DFT results

## La3O8 in P-62m
HSE06 hybrid DFT results
volume: 18.1 Å³/atom

## Pb3Nb2O8 in R-3m
MACE-MPA-0 (machine-learned potential) results
volume: 17.0 Å³/atom